Computed values

Boltzmann equation in r2SCAN run on Rb3AuGe4 (space group Pmmn, orthorhombic) finished: proportion of the phonon thermal conductivity due to interband tunnelling at 300 K in r2SCAN = 16.12 %, ratio of largest to smallest principal lattice thermal conductivity at 300 K from the phonon Boltzmann equation at the r²SCAN level = 2.35, lowest principal lattice thermal conductivity at 300 K from the phonon Boltzmann equation with r2SCAN force constants = 0.36 W/mK, r2SCAN average phonon linewidth-to-frequency ratio at 300 K = 5.9 %, Tr(κL)/3 at 300 K from DFT (r2SCAN) and the Boltzmann transport equation = 0.55 W/mK
HSE06 hybrid DFT run on Ge2Te3 (space group C2/c, monoclinic) finished: formation energy = -0.07 eV per atom
Meep, on r2SCAN+rVV10 run on joséite-A (Bi4TeS2) finished: wire-grid PER at 193 nm = 7.4 dB, TM transmittance of the wire-grid polarizer at 193 nm = 21 %
r2SCAN+rVV10 run on MoB2 (space group P63/mmc) finished: magnetic moment = 0.00 μB per atom
r2SCAN meta-GGA run on Ga2SiS (space group I-42d, tetragonal) finished: formation energy = -0.34 eV per atom
at 0 K, r2SCAN run on MgInAlTe4 (space group I-4, tetragonal) finished: largest clamped electro-optic coefficient = 5.53 pm/V, maximum clamped n³r/ε (ε along the applied field) = 10.44 pm/V, maximum clamped electro-optic figure of merit n³r = 100.0 pm/V
r2SCAN meta-GGA run on Sr2OsTaO6 (space group C2/m) finished: maximum atomic magnetic moment μ_max = 0.53 μ_B, magnetization = 0.09 T, absolute spin polarisation at the Fermi level = 100 %, lowest energy among non-FM spin configurations, referenced to FM = 39 meV per magnetic atom
HSE06 hybrid DFT run on GGG garnet finished: calculated bandgap energy = 5.17 eV; vs measured: band gap 5.7 eV (garnet, 298 K)
r2SCAN meta-GGA run on TiNiZn3 (space group Pm-3m, cubic) finished: width of the photon-energy range with indefinite permittivity = 0.00 eV, CIELAB chroma = 7, CIELAB lightness = 75.8, colour coordinate a* = -5, yellowness (b*) = 5, lowest plasma energy ħω_p over all polarisations = 2.84 eV
Boltzmann equation in r2SCAN+rVV10 run on Li2MgHfS4 (space group C2/m), temperature: 300 finished: Tr(κL)/3 at 300 K from DFT (r2SCAN) and the Boltzmann transport equation = 2.87 W/mK, lowest principal lattice thermal conductivity at 300 K from the phonon Boltzmann equation with r2SCAN force constants = 1.35 W/mK, ratio of largest to smallest principal lattice thermal conductivity at 300 K from the phonon Boltzmann equation at the r²SCAN level = 3.68, mean relative phonon linewidth at 300 K (BTE, r2SCAN) = 4.20 %, fractional contribution of intermode tunnelling to κph at T = 300 K from the phonon Boltzmann equation in r2SCAN = 11.00 %
r2SCAN meta-GGA run on TiTaB4 (space group P6/mmm, hexagonal) finished: average volume per atom = 8.8 Å³/atom
BSE on r2SCAN run on CdInAsS (space group R3m, rhombohedral) finished: S K-edge XLD = 0.06 Mb, BSE depth of the lowest-energy S K-edge XAS peak below the CBM = -2.1 eV
DFT (PBEsol) run on Tm3B5O12 (space group Pmna, orthorhombic) finished: pressure derivative of the highest zone-centre vibrational frequency = 4.27 cm⁻¹ per GPa, Gruneisen parameter of the highest-frequency Gamma-point phonon = 0.75, pressure slope dν/dP of the highest-wavenumber Raman band = 4.00 cm⁻¹ per GPa, lowest mode Grüneisen parameter among Γ-point phonons above 50 cm⁻¹ = 0.42, bulk modulus from hydrostatic compression = 204 GPa, highest Γ-point phonon frequency without LO–TO splitting = 1158 cm⁻¹
r2SCAN meta-GGA run on Ga7AlP8 (space group F-43m), (110) surface finished: surface energy per unit area = 0.93 J m-2
G0W0 from r2SCAN run on Sn3Te4 (space group R-3m, rhombohedral) finished: Fermi-level band narrowing in r2SCAN-based single-shot GW = 0.00 %, occupied band width W_occ (G0W0 starting from r²SCAN) = 8.08 eV, Z(EF) from r2SCAN-based G0W0 = 0.712
r2SCAN+rVV10 run on ZrSnTe4 (space group Cmc21) finished: maximum directional lattice thermal conductivity at 300 K from the Boltzmann transport equation with r2SCAN = 5.95 W/mK